Calculated properties

harmonic transition-state theory on optB88-vdW//rev-vdW-DF2 gives the reaction Si3H8* → SiH3SiH2* + SiH3* on Ni-terminated δ-Ni2Si(100) (axes b < a < c) precovered with 5.7 CO per nm² (periodic surface cell of 1.05 square nanometres) (remark: the same calculation in rev-vdW-DF2 missed its lab check on clean surfaces' barriers; the layer rearranges into a higher form than its reference, and a lower one may exist; the barrier may be too high, as the path starts above the reactants' lowest state) a 300 °C reverse rate constant per site at unit coverages, log10(k/s⁻¹) of -6.8. harmonic transition-state theory on rev-vdW-DF2 predicts that the formation of SiH₃* and iPr-amd* from SiH₃N(C(CH₃)(NCH(CH₃)₂))(CH(CH₃)₂)* on the CoSi₂(110) surface terminated by Co and Si atoms (iPr-amd: N,N'-diisopropylacetamidinate) (remark: this method missed its lab check on barriers; the path may rise further; it probably has a faster way to split; only an estimate, as no saddle converged) has a 300 °C reverse rate constant per site at unit coverages, log10(k/s⁻¹) of -2.8 and a reactive sticking coefficient at 300 °C (log10) of -1.6. harmonic transition-state theory on optB88-vdW//rev-vdW-DF2 gives SiHCl₃* scission to SiHCl₂* + Cl* on Si-terminated NiSi₂ (111) precovered by 8.7 Cl nm⁻² (periodic surface cell of 1.15 square nanometres) (remark: the same calculation in rev-vdW-DF2 missed its lab check on clean surfaces' barriers; the surface itself rearranges; the layer rearranges into a higher form than its reference, and a lower one may exist; an adsorbed state may be short-lived; the barrier may be too high, as the path starts above the reactants' lowest state) a 300 °C reverse rate constant per site at unit coverages, log10(k/s⁻¹) of 3.9. harmonic transition-state theory on RPBE//rev-vdW-DF2 gives SiI₃CH₃* → SiI₂CH₃* + I* on the Si/Ti-terminated C54-TiSi₂(131) surface (lattice parameters a < b < c) (remark: it probably has a faster way to split; further bonds break past the saddle) a 300 °C reverse rate constant per site at unit coverages, log10(k/s⁻¹) of 0.0 and a reactive sticking coefficient at 300 °C (log10) of 0.0. harmonic transition-state theory on r2SCAN+rVV10//rev-vdW-DF2 gives SiH₃SiH₂SiH₂(ads) → SiH₃SiH₂(ads) + SiH₂(ads) on Mo₅Si₃(110) with Si termination (remark: the same calculation in rev-vdW-DF2 missed its lab check on barriers) a 300 °C reverse rate constant per site at unit coverages, log10(k/s⁻¹) of 4.7. harmonic transition-state theory on optB88-vdW//rev-vdW-DF2 gives the surface reaction MoF₅* + SiI₃* → MoF₄* + SiFI₃* on the Si-terminated (101̄1) surface of hexagonal MoSi₂ (remark: the same calculation in rev-vdW-DF2 missed its lab check on barriers; the surface itself rearranges; the path's real top is probably higher; only an estimate, as no saddle converged) a 300 °C reverse rate constant per site at unit coverages, log10(k/s⁻¹) of 2.2. harmonic transition-state theory on RPBE//rev-vdW-DF2 gives the reaction Ir(CH2CHCHCH2)(Cp)* + O* → Ir(CH2CHCHCH2)* + cyclo[CH(O)CHCHCHCH]* on Ir(211) (remark: the path may rise further; only an estimate, as no saddle converged) a 300 °C reverse rate constant per site at unit coverages, log10(k/s⁻¹) of -16.6. harmonic transition-state theory on rev-vdW-DF2 gives acetylacetonate ligand loss from AlH₂(acac)* on Al-terminated Ni₂Al₃(101̄1), leaving AlH₂* and acac* on the surface (acac: acetylacetonate) (remark: this method missed its lab check on barriers; the saddle has no imaginary mode on a rigid slab; the barrier may be far too high, as the path may not begin at the reactant's lowest pose) a 300 °C reverse rate constant per site at unit coverages, log10(k/s⁻¹) of 8.6 and a reactive sticking coefficient at 300 °C (log10) of 0.0. harmonic transition-state theory on optB88-vdW//rev-vdW-DF2 predicts that Al(CH₂CHCH₂)I₂(ads) → AlI₂(ads) + CH₂CHCH₂(ads) on NiAl(100) with Al termination (remark: the same calculation in rev-vdW-DF2 missed its lab check on barriers; an adsorbate has partly split) has a 300 °C reverse rate constant per site at unit coverages, log10(k/s⁻¹) of 5.4. harmonic transition-state theory on RPBE//rev-vdW-DF2 predicts that the surface reaction RhCl(CO)₂(ads) + AlH₃(ads) → AlH₃Cl(ads) + Rh(CO)₂(ads) on Rh(111) (remark: a ligand is bound by another atom than usual) has a 300 °C reverse rate constant per site at unit coverages, log10(k/s⁻¹) of -4.7. harmonic transition-state theory on rev-vdW-DF2 gives the reaction Al(CH3)3* → Al(CH3)2* + CH3* on Al/Sc-terminated Al3Sc(111) precovered with 10.3 Sc per nm² (1.16 nm² cell) (remark: this method missed its lab check on clean surfaces' barriers; the barrier may be too high, as the path starts above the reactants' lowest state) a 300 °C reverse rate constant per site at unit coverages, log10(k/s⁻¹) of 6.8. harmonic transition-state theory on rev-vdW-DF2 gives the reaction SiH3SiH2SiH2* → SiH3SiH2* + SiH2* on Si/Ti-terminated Ti5Si3(0001) (remark: this method missed its lab check on barriers; the program warned about an electronic state; only an estimate, as no saddle converged) a 300 °C reverse rate constant per site at unit coverages, log10(k/s⁻¹) of -0.9. harmonic transition-state theory on r2SCAN+rVV10//rev-vdW-DF2 predicts that the reaction Ru(chd)(CO)2* → Ru(chd)(CO)* + CO* on Ru(10-15) (chd: 1,3-cyclohexadiene) (remark: the same calculation in rev-vdW-DF2 missed its lab check on barriers; an adsorbate's ring lies on the surface, and has nearly left its metal) has a 300 °C reverse rate constant per site at unit coverages, log10(k/s⁻¹) of 9.8. harmonic transition-state theory on rev-vdW-DF2 gives Ta(NH₂)I₃* dissociation to Ta(NH)I₃* + H* over ε-TaN(101̄1) with N termination (remark: this method missed its lab check on barriers; a pose with a barely broken bond is lower; the barrier may be far too high, as the path may not begin at the reactant's lowest pose; no saddle was found on the path; further bonds break past the saddle) a 300 °C reverse rate constant per site at unit coverages, log10(k/s⁻¹) of 6.4.